bare wurtzite ZnO(10-10), reaction Zn(OCH3)2* + 2 H* (on O) → Zn vacancy holding 2 H + Zn(OCH3)2(g) at a top Zn atom (originally bonded to 3 O), 1.34 nm² cell by rev-vdW-DF2//r²SCAN+rVV10 (remark: not checked against measurements) -> E_des of the etch product 3.20 eV
the reaction AlCl2F* → AlClF* + Cl* on Al-terminated Al3Ti(110) by RPBE//rev-vdW-DF2 (remark: this method puts whole depositions too far uphill) -> reaction energy for separately adsorbed reactants and products 0.21 eV
ionizing electron–Mo(OH)2 collision producing Mo(OH) + OH⁺ + 2e in the gas phase by B2GP-PLYP-D3(BJ)//ωB97X-D3(BJ) (remark: not checked against measurements) -> reaction threshold energy from thermochemistry at 0 K 17.26 eV
wurtzite AlN [P6_3mc, no. 186], As substituting for Al (As(Al)), charge 0 by r²SCAN (remark: such values missed their lab check) -> N 1s core-electron binding energy shift ΔCEBE referenced to defect-free bulk (initial-state model, mean of 3 atoms at a distance of 1.9 Å from the defect centre) 0.99 eV, initial-state N 1s core-level binding energy shift relative to the pristine crystal for an atom 2.7 Å from the defect center -1.28 eV, N 1s core-electron binding energy shift ΔCEBE referenced to defect-free bulk (initial-state model, mean of 3 atoms at a distance of 4.9 Å from the defect centre) -0.58 eV
a-SiO2 with an OH site density of 4.1 sites/nm², MoOCl4 adsorbed on a full inhibitor layer of (dimethylamino)trimethylsilane (bound by SiMe3(NMe2) + H* → SiC3H9* + C2H7N; 2.8 per nm²), 1.45 nm² cell by transition-state theory on HSE06-D3(BJ)//r²SCAN+rVV10 (remark: not checked against measurements; one patch of a glass that a learned potential made; the slab has a lower form; with estimated vibrations) -> log10(k_des/s⁻¹) for molecular desorption at 250 °C 11.8, log10(k_des/s⁻¹) for molecular desorption at 400 °C 12.9
monoclinic ZrO2 [P21/c], Nb on Zr's site, in its lowest form at each charge by r²SCAN (remark: the supercell may bias an open shell's anisotropy; not checked against measurements) -> sensitivity of the defect formation energy to biaxial tensile strain in the (001) plane, charge state -1, electron chemical potential at the VBM -37 meV/%, strain sensitivity of the charged-state formation energy at the VBM, q = -1, uniaxial tensile stress along [100], signed per unit tensile strain -53 meV/%
amorphous Si3N4 with surface densities of 4.3 NH2 and 4.3 NH per nm², tetrakis(dimethylamido)hafnium adsorbed on a full inhibitor layer of HCOOH (bound by HCOOH + NH2* → CHO2* + NH3; 4.3 per nm²), 1.16 nm² cell, gas at 10 Pa by transition-state theory on ωB97M-V//r²SCAN+rVV10 (remark: not checked against measurements; one patch of a glass that a learned potential made; the slab has a lower form; with estimated vibrations) -> log10(θ) at adsorption-desorption equilibrium for the intact molecule, 250 °C, reactions ignored -7.1
amorphous In-Ga-Zn oxide (In:Ga:Zn = 5:1:6), O atom (neighbours Ga at 1.88 Å (which has 4 O), Zn at 2.00 Å (4 O), Zn at 2.01 Å (4 O), Zn at 2.18 Å (4 O)), defect-free, quenched sample 1, 1 eV broadening, energy scale calibrated to ZnO's measured peak by r²SCAN with half a core hole (remark: not checked against measurements; a learned potential made the glass) -> O K-edge XANES peak height (absolute cross section, peak 1 of 3) 1.20 Mb, peak absorption cross section at the oxygen K edge (2nd peak out of 3) 1.38 Mb, O K-edge absorption cross section at the 3rd of 3 peaks 0.55 Mb
the transition state of the gas-phase reaction HfCp2Cl2 + B(OH)(OSiH3)2 → Hf(OB(OSiH3)2)Cp2Cl + HCl, singlet path; second reactant: a molecular model of boron's hydroxyl; surface modeled: silica by ωB97X-D3(BJ) -> forming H–Cl bond length 1.60 Å, forming-bond H-Cl Mayer BO 0.48
amorphous indium gallium zinc oxide with an atomic ratio of In:Ga:Zn = 2:3:1, O atom (bonded to 2 In and 2 Ga at 1.84 to 2.53 Å), defect-free, quenched sample 1 by r²SCAN with semicore states (remark: such values missed their lab check; a learned potential made the glass) -> ¹⁷O quadrupolar coupling constant C_Q 3.89 MHz
amorphous SiBCN with 8% H (modelled as Si28B24N54C8H10), one NH3 molecule, at one cell's bottleneck, in a ring of 4 Si, 5 B and 9 N atoms, centred 1.65 Å from the nearest atom of the undisturbed glass, closest contact N to H 1.84 Å by r²SCAN+rVV10 (remark: the glass is a bond-switching model; for the intact gas, which may also react with the glass; a lower path may be missing) -> hopping distance for the barrier crossing 2.5 Å, Δr_max of the glass atoms (initial to final state of the jump) 0.4 Å, energy barrier for that single jump from its higher-energy side at coarser settings 0.00 eV, E_TS − E(deeper site) for that single hop at coarser settings 0.88 eV
amorphous HfO2 with 6.7 OH per nm², reaction O-H* + HfCp(OMe)3 → O-Hf(OMe)3* + CpH (HfCp(OMe)3 = (cyclopentadienyl)trimethoxohafnium) at a full inhibitor layer of bis(dimethylamino)dimethylsilane (bound by SiMe2(NMe2)2 + H* → SiC4H12N* + C2H7N; 1.7 per nm²), less one molecule per cell,, 1.19 nm² cell, gas at 10 Pa by transition-state theory on ωB97M-V//r²SCAN+rVV10 (remark: not checked against measurements; a higher saddle may lie on the way; one patch of a glass that a learned potential made; with estimated vibrations) -> log k (base 10, k in s⁻¹) for the surface reaction from the adsorbed state at 250 °C -1.7
iPrOH adsorbed on bare Co(0001), coverage 1.19 per nm², intact by r²SCAN+rVV10 -> shortest O-Co bond length between adsorbate and surface 2.14 Å, maximum change in C–O bond length upon adsorption 0.029 Å
H2O2 adsorbed on bare Ir(111), coverage 0.98 per nm², intact by r²SCAN+rVV10 (remark: at best metastable, as a reacted form is lower in r2SCAN+rVV10) -> shortest O-Ir bond length between adsorbate and surface 2.22 Å, maximum change in O–H bond length upon adsorption 0.019 Å, largest O-O bond length change upon adsorption 0.010 Å
isolated Sb⁰–Hf⁰ atom pair, lowest electronic state found, relative to the separate atoms by scalar-relativistic ωB97M-V (remark: not checked against measurements) -> potential energy of interaction with the atoms 0.9 Å apart 442.5 eV, potential energy of interaction with the atoms 1 Å apart 282.1 eV
amorphous indium gallium zinc oxide with an atomic ratio of In:Ga:Zn = 1:4:1, Ga atom (bonded to 4 O at 1.82 to 1.90 Å) (the 3rd highest in coupling of 3 such), defect-free, quenched sample 1 by LAK on r²SCAN geometries (remark: such values missed their lab check; a learned potential made the glass) -> ⁷¹Ga quadrupole coupling constant (C_Q) -17.4 MHz